Calculated properties

| compound | space group | system | method | remark | result |
|---|---|---|---|---|---|
| cubic CuBe | Pm-3m | in tension along [110], other stresses relaxed | r²SCAN | past the first instability in r2SCAN | transverse strain (along [001], at 22.5% tensile strain) -7.6 %; transverse strain (along [001], at 25% tensile strain) -8.2 % |
| a-InZnO (In:Zn = 1:1) | - | O atom (neighbours Zn at 1.90 Å (which has 4 O), Zn at 1.96 Å (3 O), In at 2.05 Å (6 O), Zn at 2.29 Å (4 O); 2.52 Å from the defect) at an O vacancy with one H 2.3 Å away (charge -1; as H on metal; the missing O was bonded to 1 In and 3 Zn; the metals nearest to the vacant site are In at 1.9 Å, Zn at 2.0 Å, Zn at 2.2 Å, Zn at 2.2 Å and In at 3.0 Å) | LAK ΔSCF on r2SCAN geometries | not checked against measurements; a learned potential made the glass; it may ionize in a larger cell; metals trap two of the electrons, and in HSE06 such forms are almost never as stable as charge +1; without the cell's charged background, about 0.2 eV higher per unit of positive charge | core-level O 1s binding-energy shift (relative to its element's mean in the defect-free film) -0.28 eV |
| NiAl-on-NiAl(100) thermal ALD (Al-terminated starting surface, Ni(CH2CHCH2)2 pulse then AlH(CH3)2 pulse) | - | doses: 10 Pa for 2 s then 100 Pa for 10 s, with 5 s purges | a mean-field microkinetic model on r2SCAN+rVV10//rev-vdW-DF2 (worse than guessing on published processes) | this model missed its lab check; the window may not be saturated; growth from the precursor alone may be false; the model has no sink for the precursor's carbon, so any that stays limits growth; saturation is unsure, as dense layers rebuild the surface | lowest temperature of the ALD window (scanned from 50 to 400 °C) 75 °C |
| Si0.5Ge0.5(100) with Si–OH and Ge–H on every dimer, alternating sides along the dimer row | - | N atom (in C11H24N3Zr; bonded to 2 C and Zr; one of 2 alike) of reacted ZrCp(NMe2)3 (turned into C11H24N3Zr (with H from the slab, on O)), coverage 0.82 per nm² | r2SCAN on r2SCAN+rVV10 geometries | one random arrangement of the alloy; other products may be lower | Bader charge of N (ground state) -1.28 e; Bader charge of N (with the core hole, counting its charge) -1.21 e; adsorbate's gain of Bader electrons with the core hole (which overstates the charge transfer) 0.12 |
| interstitial H near the interface of amorphous Al2O3 on ZnO(11-20) | - | 5.5 Å into the ZnO from interface 1, bonded to 1 O at charge +1, bonded to 3 Zn at charge -1 | HSE06 | one site in one model; one charge is only metastable; this method missed its lab check; includes rebonding | mass-weighted displacement ΔQ between the charge states (+1/-1) 7.4 amu^½ Å |
| clean Ni(111) surface | - | etch step CH3Cl(g) → CH3 (on 3 Ni) + Cl (on 3 Ni) (CH3Cl breaking its C-Cl bond), 0.83 nm² cell | r2SCAN+rVV10 | - | Bader charge of the reacting C atom at the transition state -0.03 e; Bader charge of the reacting Cl atom at the transition state -0.43 e |
| HfO2 | Pca21 | Sc on Hf's site next to Ti on Hf's site, charge 0, spin 1/2, about C1 symmetry, nucleus: O with 3 Hf at 2.02 to 2.20 Å, 2.59 Å from the atom with the most spin | PBEsol on HSE06 geometries | a lower, rearranged state exists; the electron may be partly the host's own | isotropic ¹⁷O hyperfine coupling a -8.40 MHz; axial ¹⁷O hyperfine coupling b (A∥ = a + 2b) -16.9 MHz; quadrupole coupling eQVzz/h of ¹⁷O 1.78 MHz; net spin on the atom (in its Voronoi cell) 0.107 electrons |
| polar orthorhombic (Pca21) HfO2 with La on 6.25% of the cation sites and V on 6.25% of the cation sites | - | stress-free, one quasi-random Hf28La2V2O64 cell | PBEsol | linear only in small fields | mean static permittivity (at fixed strain) 29.0; static permittivity along the long axis a (at fixed strain) 26.4; static permittivity along b (at fixed strain) 29.4; static permittivity along the polar axis c (at fixed strain) 31.3 |